Within r²SCAN+rVV10, a vacuum-separated ZrO2 (011) slab containing 8 cation planes and constructed from the non-centrosymmetric orthorhombic structure (space group Pca2_1) (c-axis polarization, 3 NH3 added to each side of the slab, in-plane cell area 38 Å²) (remark: not checked against measurements) is found to have a polymorph energy of the bulk from which the slab was cut, measured from the monoclinic (P21/c) bulk of 34.8 meV per cation. Within LDA on r²SCAN+rVV10 geometries, a vacuum-separated HfO2 (011) slab containing 8 cation planes and constructed from the non-centrosymmetric orthorhombic structure (space group Pca2_1) (c as polar axis, F⁻ bound to the positive polar surface and F on O sites of the negative one, areal density 2 per 37 Å² each) (remark: not checked against measurements) is found to have a polymorph energy of the bulk from which the slab was cut, measured from the monoclinic (P21/c) bulk of 48.6 meV per cation. a slab model of the tetragonal Hf0.5Zr0.5O2 (001) surface (P42/nmc, free-standing, 8 cation layers) (alternating Hf/Zr planes, 2 F substituting for each of 2 O per 26 Å² per side, indexed to a 3.6 × 3.6 × 5.2 Å cell) was studied in PBEsol on r²SCAN+rVV10 geometries (remark: not checked against measurements), where its polymorph energy of the bulk from which the slab was cut, measured from the monoclinic (P21/c) bulk equals 106.7 meV per cation.